amorphous 2:3:1 indium-gallium-zinc oxide, mean spectrum of 8 random O atoms, pristine, quenched model 5, 1 eV broadening, energies calibrated against the measured ZnO peak / r²SCAN with half a core hole (remark: not checked against measurements; a learned potential made the glass) / σ_peak (O K-edge absorption, 1st of 2 peaks) 0.97 Mb / O K-edge XANES peak height (absolute cross section, 2nd of 2 peaks) 0.93 Mb
Zn2SiO4 (amorphous), reaction Zn-O + H2 → Zn-H + H-O of one molecule with one Zn-O bond, one site picked for a low TS, d(Zn–O) = 3.36 Å, CN(attacked Zn) = 3 O, CN(leaving O) = 1 Si + 2 Zn, angles to the bond at O = 65°, 113°, 139° / r²SCAN+rVV10 (remark: this method missed its lab check on reaction energies; a learned potential made the glass; other bonds change too; the search is unsure in glasses with a metal; reducing the cations instead may be far more favourable; the attacked bond doesn't fully break; counted from a lower form of the glass) / ΔGr (T = 25 °C, pi = 1 bar for every gas) -0.06 eV / ΔGr (T = 400 °C, pi = 1 bar for every gas) 0.45 eV / ΔGr (T = 900 °C, pi = 1 bar for every gas) 1.14 eV
wurtzite GaN with In on 8.33% of the cation sites, (0001) film at -2% biaxial strain, one quasi-random Ga44In4N48 cell, lowest unconstrained path found for polarization reversal in 48 formula units / DFT-PBEsol (remark: not checked against measurements) / energy barrier to polarisation reversal, ΔEb 121.6 meV per formula unit
α-Al2O3, N_O-Hf_Al associate, charge -1, spin 1/2, about C1 symmetry, nucleus: Hf with 1 N at 2.05 Å and 5 O at 2.06 to 2.21 Å, part of the defect and with the most spin / DD-PBE0 on HSE06 geometries (remark: hardly checked against measurements for such a metal; the orbital term is left out, and may be large; the isotropic part lacks core polarization) / ¹⁷⁷Hf isotropic hyperfine parameter a_iso -79.9 MHz / ¹⁷⁷Hf dipolar HFC A_dip (A∥ = A_iso + 2A_dip) -19.5 MHz